DFT results

When the aqueous oxidation of the Si-Si bond of SiH(SiH3)2-SiH3 (a cluster model of silicon) by H2O2 with H3O⁺ (3 further explicit waters, etchant at 1 mol/L, its parts already together, one-step oxidation) is calculated with LC-ωPBE-D3(BJ)/SMD//B3LYP-D4 (remark: this method missed its lab check), the Gibbs energy change ΔG for forming the prereaction complex from the separated reactants at 25 °C is 18.1 kJ/mol, the Gibbs energy of the transition state relative to the separated reactants (2 Si-O bonds form, Si-Si breaks, O-O breaks and 2 H transfers, 25 °C) is 165.1 kJ/mol and the ΔGPC relative to isolated reactants (T = 25 °C) is -460.9 kJ/mol. When Be on Mo's site at the coherent twin boundary on (112) in Mo in Im-3m is calculated with RPBE on r2SCAN geometries (remark: not checked against measurements; the reference site may not be converged), the E_seg at the site nearest the fault plane, negative for binding is 0.144 eV and the segregation energy at the lowest-energy site near the fault (negative = bound) is -0.158 eV. We ran r2SCAN+rVV10 on (Ca, H) co-doped anatase TiO2 (1 Ca_Ti + 2 H_i in 8 f.u.) (energetically preferred among sampled configurations, mechanically free, P1 structure, axes a ≤ b of the anatase parent cell) (remark: not checked against measurements) and found that its cell parameter a is 3.728 angstrom, its b lattice parameter is 3.810 angstrom, its c lattice parameter is 10.240 angstrom, its formula-unit volume is 36.36 Å³ and its largest absolute difference between a cell angle and 90° is 0.5 degrees. We ran LAK on r2SCAN geometries on a Zn atom (neighbours O at 1.85, 1.96, 1.99 and 2.04 Å; nearest metal In at 3.08 Å; 3.91 Å from the defect) at interstitial H (charge 0; as H on metal; nearest metals Zn at 1.7 Å, Zn at 1.7 Å, Ga at 3.0 Å, Zn at 3.3 Å and In at 3.4 Å) in amorphous InGaZnO4 of low density (5.53 g/cm³) (remark: a learned potential made the glass; the structure isn't a minimum in HSE06; this form is never the stable one in HSE06) and found that its Ns↑ − Ns↓ in the atom's PAW sphere is 0.003 electrons, its p-orbital spin population in the atom's PAW sphere is 0.004 electrons and its spin-up minus spin-down d occupation in the atom's PAW sphere is 0.012 electrons. When Sn on Si's site next to a vacancy of O in alpha-quartz SiO2 in P3221 (charge +1, spin 1/2, about C1 symmetry, nucleus: O with 1 Si at 1.60 Å and 1 Sn at 1.94 Å, 1.94 Å from the atom with the most spin) is calculated with DFT-HSE06 (remark: this charge is never the stable one), the principal component of A(¹⁷O) with the smallest absolute value is -61.3 MHz, the ¹⁷O HFC principal value Aii (second largest in magnitude) is -62.0 MHz, the principal component of A(¹⁷O) with the largest absolute value is -99.4 MHz and the core-polarization contribution to the ¹⁷O isotropic hyperfine coupling constant is 8.85 MHz. We ran PBE0-D3(BJ)//ωB97X-D3(BJ) on the electron-attachment-induced fragmentation of vapor-phase BOCl2 into BOCl⁻ and neutral Cl (remark: not checked against measurements) and found that its Eth (thermochemical, 0 K) is 1.05 eV. When gaseous ReS (name: rhenium monosulfide) is calculated with r2SCAN-D4//ωB97X-D3(BJ) (remark: not checked against measurements; includes a large, rough spin-orbit shift; a ground state's spin is unsure), the EA_vert is 1.79 eV and the adiabatic electron affinity is 1.79 eV. We ran rev-vdW-DF2 on the splitting of surface-bound CH4 into surface-bound CH3 and one hydrogen adatom on the (001) face of beta-Mo2N terminated by molybdenum and nitrogen and found that its stretched C-H bond length in the TS geometry (bond breaking) is 1.53 angstrom, its magnitude of the imaginary vibrational wavenumber at the saddle point, slab kept rigid is 1051 cm-1, its net Bader charge of the adsorbate at the transition state is -0.36 e and its zero-point energy contribution to the forward activation barrier is -0.12 eV. We ran BEEF-vdW on rev-vdW-DF2 geometries on an ordered monolayer of the aminosilane C10H17NSi (O-H* + R-SiMe2(NMe2) → O-SiMe2R* + HNMe2, R = phenyl) on hydroxyl-covered (0001) plane of α-phase Al2O3 with 15.3 × 10¹⁴ bridging OH groups per cm² (packing density 3.41 molecules/nm², 2 per supercell) (remark: not checked against measurements; includes a rearrangement of the surface) and found that its grafting energy per molecule from the vapour onto the ungrafted surface (favourable when negative) is 1.32 eV. We ran LDA on r2SCAN+rVV10 geometries on a t-HfO2 (100) slab in vacuum (P42/nmc, 8 cation layers) (each surface loses 1 O per 37 Å² cell and gains 2 F per O lost, hkl referred to a 3.6 × 3.6 × 5.2 Å cell) (remark: not checked against measurements; it may have no barrier to the lower form; only metastable) and found that its surface energy γ (mean of both faces, relative to the crystal and free HF and H2O at 0 K) is 0.5 J/m2, its energy with respect to the bulk monoclinic (P21/c) phase and isolated HF and H2O molecules at 0 K is 269.0 meV per cation and its magnitude of the vacuum-level offset between the two faces is 0.59 eV. We ran HSE06 on r2SCAN+rVV10 geometries on a t-ZrO2 (001) slab in vacuum (P42/nmc, 6 cation layers) (planes indexed using lattice constants 3.6, 3.6, 5.2 Å, after adsorption of 2 NH3 on each face of the 26 Å² cell) (remark: not checked against measurements; it may have no barrier to the lower form; only metastable) and found that its surface energy γ (mean of both faces, relative to the crystal and free NH3 at 0 K) is 0.5 J/m2, its energy above the monoclinic bulk (space group P21/c), with NH3 referenced to the free molecule at 0 K is 222.3 meV per cation and its average adsorption energy E_ads per NH3 molecule, referenced to the clean slab (negative if favourable) is -0.646 eV. We ran HSE06 + Boltzmann transport with a constant mean free path on Co6HfGe6 in P6/mmm (geometry optimized at the r²SCAN level) (remark: the same calculation in r2SCAN missed its lab check; so anisotropic that a polycrystal's value can lie far from the mean) and found that its apparent carrier concentration from the magnitude of the mean Hall coefficient at 295 K is 3.47 ×10²² cm⁻³ and its 295 K Hall mobility per nm of MFP is 1.09 cm²/Vs.